DFT results

CuBSTe (I2_12_12_1) by r2SCAN+D3(BJ) => hole conductivity effective mass (directional harmonic mean) 0.400 m_e
YCu4As2 (P4_2/mnm), (100) surface plane, 3.7-Å-thick slab by SevenNet-0 (machine-learned potential) => surface energy per unit area 1.10 J m-2
6H-zinc sulfide, B substitutional on Zn (site 2 of 3), substitution level 1/18 by r2SCAN meta-GGA (remark: doubtful) => total spin moment per cell 0.375 μB, maximum site-projected spin moment 0.039 μB
AlB2-type MnB2, As substitutional on Mn (As_Mn), 1 of 8 replaced by DFT (PBEsol) (remark: not the ground state; doubtful: it relaxed to a cell whose proportions differ from the given one's by over 8%) => density of electronic states g(E) within roughly 0.4 eV on either side of the Fermi level 0.397 states/eV per atom, spin polarisation in the vicinity of the Fermi level 3.52 %, total spin moment per cell 12.88 μB, maximum site-projected spin moment 2.284 μB